Simulation summary

hydrogen adatom on Si-terminated WSi2(112) (tetragonal) bearing 9.6 preadsorbed CO groups per square nanometre, slab area 1.24 × 10⁻¹⁴ cm² per cell
functional: rev-vdW-DF2
remark: this method missed its lab check on clean surfaces; the surface itself rearranges; the layer rearranges into a lower form than its reference; the search may have missed a lower arrangement of the layer; may include a further rebuilding of the surface; the layer is metastable
energy of formation from H2(g): 1.75 eV
coverage-induced change in adsorption energy from the clean surface (positive if weaker): 2.32 eV

the reaction Ir(acac)(CO)2* → Ir(CO)2* + acac* on Ir(211) precovered with 5.5 H per nm², 1.82 nm² cell, acac: acetylacetonate
functional: harmonic transition-state theory on r2SCAN+rVV10//rev-vdW-DF2
remark: the same calculation in rev-vdW-DF2 missed its lab check on clean surfaces' barriers; an adsorbed state may be short-lived; may be too fast, as any rise to the separated fragments isn't counted
log10 k_fwd (s⁻¹) at 200 °C: 10.2
log10 k_fwd (s⁻¹) at 300 °C: 10.8
log10 k_fwd (s⁻¹) at 400 °C: 11.2

one adsorbed Mn atom on an Ti(0001) substrate
functional: RPBE
remark: the same calculation in r2SCAN+rVV10 missed its lab check on metal adatoms; functionals disagree on its spin
E_ads (vs. isolated atom, negative = bound): -2.788 eV

single Cl atom inserted into amorphous Ta4N, one simulation cell, preferred (lowest-energy) site, with Ta at 2.47, 2.54, 2.64, 2.64, 2.70 Å, ZPE neglected
functional: r²SCAN
remark: not checked against measurements; a most stable site has a host atom moved to another place, and a lower one may have been missed; a learned potential made the glass
energy of solution per solute atom at the most favorable site with respect to gas-phase Cl2: -0.38 eV

cubic ceria, Hf-on-Ce substitution (Hf_Ce)
functional: DD-RSH-CAM
remark: spin-orbit coupling matters here, and is left out; less sure for a partly filled d or f shell; r2SCAN misplaces the host's 4f levels
trap level E_t − E_v (3+/2+): 1.38 eV
trap depth E_c − E_t (3+/2+): 3.76 eV
trap level E_t − E_v (2+/0): 1.94 eV
trap depth E_c − E_t (2+/0): 3.20 eV

fcc Cu Σ5 (210)[001] symmetric tilt GB with H on an interstitial site, GB coverage of one H atom per 0.14 nm², uniaxial strain along the GB normal at 0 K with no lateral strain, 30-site bicrystal supercell, shortest dimension 3.6 Å, 12 Å between GBs, zero strain at the solute-free bicrystal length, positive in tension
functional: RPBE
normal stress σ_n (ε = 0%): -1.8 GPa
normal stress σ_n (ε = 3%): 2.4 GPa
normal stress σ_n (ε = 6%): 5.8 GPa
normal stress σ_n (ε = 9%): 8.5 GPa
normal stress σ_n (ε = 12%): 10.6 GPa
normal stress σ_n (ε = 13.5%): 11.3 GPa

Zn on Al's site near the interface of amorphous Al2O3 on amorphous In3GaZn2O8, 0.3 Å into the amorphous Al2O3 from interface 1, at a site bonded to 4 O
functional: HISS
remark: one site in one model; shallow levels aren't counted
preferred charge state for a Fermi level at the valence band top of amorphous In3GaZn2O8: 1 e
stable defect charge for the Fermi level at the bottom of the conduction band of amorphous In3GaZn2O8: -1 e

amorphous Al2O3 surface at a coverage of 7.2 OH per nm², C atom (bonded to 2 H, C and Si) of intact adsorbed (3-aminopropyl)triethoxysilane, adsorbate coverage of 0.45 per nm²
functional: r2SCAN+rVV10
remark: one small patch, and a learned potential made the glass; the surface is metastable, as it has a lower form
bond distance R(C–H): 1.10 angstrom
C–C bond length: 1.54 angstrom
bond distance R(C–Si): 1.86 angstrom
vertical distance above the highest heavy atom of the adsorbate-free surface: 0.6 angstrom